Crystal  Symmetry  System  Functional  Result
C12H14FeN4O6  P-1  -  r2SCAN+rVV10  effective electron mass at 24° to the [1−1−1] direction 0.87 m_0; effective electron mass at 15° to the [101] direction 1.9 m_0; m_e* at 12° from the (010) plane normal 4.4 m_0
Br6KMgTl  P-31c  -  r2SCAN+rVV10  shortest Mg–Br bond length 2.67 angstrom; shortest Tl–Br bond length 2.76 angstrom; shortest K–Br bond length 3.22 angstrom
MnAm(SeO3)2Cl  P-1  -  r2SCAN+U  V_zz at the Mn nucleus 4.12 ×10²¹ V/m²; asymmetry parameter η of the Mn EFG tensor 0.84; size of the Mn NMR quadrupolar coupling C_Q 32.9 MHz; highest-frequency Mn NQR line 8.93 MHz; V_zz at the Cl nucleus -1.95 ×10²¹ V/m²; asymmetry parameter η of the Cl EFG tensor 0.98
C12H16N2O4  P-1  -  r2SCAN+rVV10  2p orbital population per C atom (occupied states) 2.7; band center ε_2p − E_VBM of occupied C states -5.56 eV; 1s orbital population per H atom (occupied states) 0.7; band center ε_1s − E_VBM of occupied H states -5.78 eV; 2p orbital population per O atom (occupied states) 4.3; band center ε_2p − E_VBM of occupied O states -4.42 eV
B3CaMo  P2_1/m  -  r2SCAN  V_zz at the Ca nucleus -3.04 ×10²¹ V/m²; asymmetry parameter η of the Ca EFG tensor 0.27; size of the Ca NMR quadrupolar coupling C_Q 3.00 MHz; highest-frequency Ca NQR line 0.638 MHz; V_zz at the Mo nucleus 5.58 ×10²¹ V/m²; asymmetry parameter η of the Mo EFG tensor 0.64
C14H15NO5  P1  -  r2SCAN with spin–orbit coupling  spin splitting of the valence band 0.00 meV; spin splitting of the conduction band 0.00 meV
Ca3La2O12Sb2Sr  P1  -  r2SCAN  5d orbital population per La atom (occupied states) 1.2; band center ε_5d − E_VBM of occupied La states -2.02 eV; 4f orbital population per La atom (occupied states) 0.2; band center ε_4f − E_VBM of occupied La states -1.22 eV; 5s orbital population per Sb atom (occupied states) 0.7; band center ε_5s − E_VBM of occupied Sb states -6.97 eV
Ca3Sn7Zn2  P2/m  -  r2SCAN  average net Bader charge per Ca atom 1.39 e; average net Bader charge per Zn atom -0.16 e; average net Bader charge per Sn atom -0.55 e
Co3Ir3Mo2  P-6m2  193Ir Mössbauer spectroscopy  r2SCAN  Ir Mössbauer isomer shift with respect to iridium metal 1.25 mm/s
Y4O  C2/c  -  r2SCAN+rVV10  shortest Y–O bond length 2.19 angstrom
Sr6PtAs2N  P21/c  -  r2SCAN+rVV10  2p orbital population per N atom (occupied states) 4.8; band center ε_2p − E_VBM of occupied N states -2.01 eV
CoMg2O4  Fd-3m  -  r2SCAN+U  valence-band separation E_v1 − E_v2 within the VBM spin channel 0.00 eV
C10H24AlN3  P-1  -  r2SCAN+rVV10 shifted to the HSE06 gap  long-wavelength refractive index 1.62; high-frequency dielectric constant 2.63; optical constant n at 589 nm 1.64; Δn(λ → ∞) 0.012; birefringence at 589 nm 0.012; constringence 56
Ti(HPO4)2·H2O  P21/c  -  r2SCAN+rVV10 shifted to the HSE06 gap  direct absorption onset at α = 1 μm⁻¹ 4.97 eV; computed optical absorption onset relative to E_g 0.04 eV; direct absorption onset at α = 10 μm⁻¹ 5.09 eV; absorption coefficient at 589 nm from direct transitions 0.00 per μm; ideal PCE at 0.5 μm absorber thickness (direct transitions only) 0.0 %
AlIr3Zr2  P6_3/mmc  -  r2SCAN  lightness (L*) 79; a* coordinate in CIELAB color space -1; b* coordinate in CIELAB colour space 2; C* 2
AsSb2Sn6Te3  C2/m  -  r2SCAN+rVV10  V_zz at the As nucleus 1.29 ×10²¹ V/m²; asymmetry parameter η of the As EFG tensor 0.55; size of the As NMR quadrupolar coupling C_Q 9.67 MHz; highest-frequency As NQR line 5.07 MHz
Ga4LaPdRu2  R-3m  -  r2SCAN  absorption cross section per unit volume of a small sphere in water from 400 to 700 nm 18 μm²/μm³; absorption cross section per unit volume of a small sphere in water from 700 to 1350 nm 6.2 μm²/μm³
Mg5Rh6P  Immm  -  r2SCAN  average Bader volume of Mg 5.1 Å^3; average Bader volume of Rh 21.9 Å^3; average Bader volume of P 13.3 Å^3
Ac2CaSi2  P4/mbm  -  r2SCAN  average Bader volume of Ca 16.4 Å^3; average Bader volume of Ac 31.7 Å^3; average Bader volume of Si 33.9 Å^3
Sr5Ca3Te8  R-3m  -  r2SCAN+rVV10  K/μ 1.56; longitudinal speed of sound 3.90 km/s; shear wave velocity 2.29 km/s; mean sound speed 2.54 km/s; θ_D 231 K; minimum lattice contribution to the thermal conductivity 0.44 W m-1 K-1
CaRh2In5  Immm  -  r2SCAN  wavelength at the reflectance minimum 410 nm; dip reflectance 43 %
Na2NpTe3  C2/m  -  r2SCAN+rVV10  largest local spin moment inside an integration sphere 3.28 μ_B
Cr2Ni9Zn  P4/mmm  -  r2SCAN  chromium 3d density of states at the Fermi energy per eV per chromium atom 1.27; nickel 3d density of states at the Fermi energy per eV per nickel atom 1.04; zinc 3d density of states at the Fermi energy per eV per zinc atom 0.015
AuInLaSr  F-43m  -  r2SCAN  absorptive part of the interband relative permittivity at 3 eV 5.4; absorptive part of the interband relative permittivity at 5 eV 5.5
Cs4CaNi3F12  R-3m  -  r2SCAN+U  shear modulus 25.5 GPa; modulus of elasticity 65.8 GPa; Poisson coefficient 0.29; ρ_calc 4.82 g/cm^3; hydrostatic bulk modulus 51.6 GPa; A^U 0.05
Cs3Pb4Pd  Pmmn  -  r2SCAN  V_zz at the Pd nucleus -3.55 ×10²¹ V/m²; asymmetry parameter η of the Pd EFG tensor 0.52; size of the Pd NMR quadrupolar coupling C_Q 56.7 MHz; highest-frequency Pd NQR line 16.2 MHz
ReB2-type B2Ru  P6_3/mmc  -  r2SCAN  V_zz at the Ru nucleus -4.53 ×10²¹ V/m²; asymmetry parameter η of the Ru EFG tensor 0.00; size of the Ru NMR quadrupolar coupling C_Q 50.4 MHz; highest-frequency Ru NQR line 15.1 MHz; V_zz at the B nucleus -0.51 ×10²¹ V/m²; asymmetry parameter η of the B EFG tensor 0.00
Hf3Ir2Au3  P-62m  -  r2SCAN  K_0 176 GPa
Cs2N4NiO12  P-1  -  r2SCAN+U  average Bader volume of Cs 36.5 Å^3; average Bader volume of Ni 9.5 Å^3; average Bader volume of N 5.9 Å^3; average Bader volume of O 16.0 Å^3
MgNiSn  F-43m  -  r2SCAN  absorptive part of the interband relative permittivity at 3 eV 7.2; absorptive part of the interband relative permittivity at 5 eV 5.8
RbPbMn2Cl8  P-3  -  r2SCAN+U+rVV10  band center ε_3d − E_VBM of occupied Mn states -2.70 eV; 3p orbital population per Cl atom (occupied states) 5.5; band center ε_3p − E_VBM of occupied Cl states -2.07 eV
NbPt2V  P4/mmm  -  r2SCAN  absorption cross section per unit volume of a small sphere in water from 400 to 700 nm 11 μm²/μm³; absorption cross section per unit volume of a small sphere in water from 700 to 1350 nm 3.6 μm²/μm³